{"compound": "Mn3ZnN", "space_group": "Pm-3m, no. 221", "method": "DFT-PBE", "magnetic moment [μB per atom]": 0.81}
{"compound": "VTaNbO6", "space_group": "C2/m, no. 12", "method": "DFT-PBE", "magnetic moment [μB per atom]": 0.27}
{"compound": "NiCu", "space_group": "Pmmn, no. 59", "system": "under biaxial strain of +1.5% in the (001) plane", "method": "DFT-PBEsol", "magnetic moment [μB per atom]": 0.14}
{"compound": "TaMnPtAl", "space_group": "F-43m, no. 216", "method": "RPBE", "magnetic moment [μB per atom]": 0.21}